With DFT (LDA), we obtain for a (101̄0)-oriented BaMg₂FeH₈ surface in P3̄m1 (slab thickness = 11.7 Å) an electron affinity of 2.82 eV.
With DFT-PBEsol, we obtain for the (010) surface of AgZnGaSe3 in Cm (8.0 Å film) an electron affinity of 4.08 eV.
With SOGGA, we obtain for the (11-20) surface of Mg2Zn3Se4Te in R3m (8.2 Å film) an electron affinity of 3.64 eV.
With DFT-r2SCAN, we obtain for a (010)-oriented NaLi₂AsO₄ surface in Pmn2₁ (slab thickness = 10.4 Å) an electron affinity of 1.69 eV.
Calculations on a (001)-oriented dimagnesium silicate surface in Fddd (slab thickness = 5.4 Å) with DFT-PBEsol yield an electron affinity of 3.54 eV.
With HSE03, we obtain for a (101̄0)-oriented film of Rb₂LiCrI₆ (approximately 14 Å thick, indexed in the ordered unit cell, with Br on the outermost I sites) an electron affinity of 3.77 eV.
With DFT (LDA), we obtain for a (100)-oriented Cs₂MgCl₄ surface in I4/mmm (slab thickness = 5.1 Å) an electron affinity of 1.20 eV.
Calculations on a (110)-oriented full-Heusler Sr₂AuBi surface (slab thickness = 11.1 Å) with DFT-r2SCAN yield an electron affinity of 2.78 eV.
With BEEF-vdW, we obtain for the (11-20) surface of YGaSe2 in R-3m (10.1 Å film) an electron affinity of 3.63 eV.
Calculations on a (100)-oriented BeZn₃Te₄ surface in I4̄2m (slab thickness = 14.9 Å) with HISS yield an electron affinity of 4.25 eV.
With DFT-r2SCAN, we obtain for a (010)-oriented NaAlSe₂ surface in C2/c (slab thickness = 4.4 Å) an electron affinity of 2.39 eV.
With DFT-PBEsol, we obtain for a (112̄0)-oriented CsYMnBr₆ surface in P312 (slab thickness = 7.0 Å) an electron affinity of 4.11 eV.
With DFT (LDA), we obtain for a (010)-oriented tristrontium diarsenide surface in Immm (slab thickness = 6.0 Å) an electron affinity of 1.53 eV.
Calculations on a (101̄0)-oriented GaAl₂P₃ surface in P31m (slab thickness = 5.8 Å) with HSEsol yield an electron affinity of 4.34 eV.
With WC, we obtain for a Se-for-Te substitution (site 2 of 6) in a sheet of Bi₅SbS₃Te₆ (1 in every 12 substituted) (remark: doubtful) an electron affinity of 4.50 eV.
With sX-LDA, we obtain for a (001)-oriented SrPb₂F₆ surface in Immm (slab thickness = 6.2 Å) an electron affinity of 2.10 eV.
Calculations on a (101̄0)-oriented LiTl₂TiCl₆ surface in R3̄ (slab thickness = 4.0 Å) with DFT-PBEsol (remark: doubtful: the smearing may have much effect on the result) yield an electron affinity of 3.77 eV.
With HISS, we obtain for the (100) surface of RbAgO2 in C2/c (9.8 Å film) an electron affinity of 4.28 eV.
Calculations on a (100)-oriented HgTl₄S₂ surface in P1̄ (slab thickness = 3.9 Å) with DFT-PBEsol yield an electron affinity of 3.43 eV.
Calculations on a (110)-oriented ordered CdS₀.₅Se₀.₅ surface in I4̄2d (slab thickness = 6.3 Å) with DFT-HSE06 yield an electron affinity of 3.80 eV.
With TPSS, we obtain for a (010)-oriented In₂AlAs₂Sb surface in Cm (slab thickness = 10.8 Å) an electron affinity of 3.99 eV.
Calculations on a (110)-oriented film of SrCaMgP₂ (approximately 8 Å thick, indexed in the ordered unit cell, with Hg on the outermost Ca sites) with DFT (LDA) yield an electron affinity of 3.32 eV.
With optB88-vdW, we obtain for a (110)-oriented strontium zirconium trioxide surface in C2/c (slab thickness = 11.1 Å) an electron affinity of 2.27 eV.
With HISS, we obtain for a (112̄0)-oriented CsScCdBr₆ surface in P312 (slab thickness = 10.5 Å) an electron affinity of 3.30 eV.
Calculations on a (010)-oriented aluminum orthoniobate surface in C2/c (slab thickness = 15.1 Å) with DFT-PBEsol yield an electron affinity of 4.32 eV.
Calculations on the (100) surface of Cu2HfS3 in P21/m (6.0 Å film) with r2SCAN+D3(BJ)-ATM yield an electron affinity of 4.07 eV.
With TASK, we obtain for the (110) surface of CdSn4Te5 in I4 (20.9 Å film) an electron affinity of 3.94 eV.
Calculations on the (100) surface of AgBiSF2 in Cmcm (7.6 Å film) with DFT-HSE06 yield an electron affinity of 2.98 eV.
With DFT-HSE06, we obtain for a (100)-oriented Zn₂Cr₃O₈ surface in C2/m (slab thickness = 9.5 Å) an electron affinity of 4.97 eV.
Calculations on a (110)-oriented film of ordered Mg₀.₅Zn₀.₅Te (≈11 Å thick, Te → Se substitution at the outermost Te sites) with DFT-HSE06 yield an electron affinity of 3.45 eV.
Calculations on a (100)-oriented tetragonal perovskite cesium strontium chloride surface (slab thickness = 15.5 Å) with PBEsol+D4+SOC yield an electron affinity of 2.06 eV.
Calculations on a (112̄0)-oriented Cd₂ZnSSe₂ surface in P3m1 (slab thickness = 10.3 Å) with DFT-r2SCAN yield an electron affinity of 4.10 eV.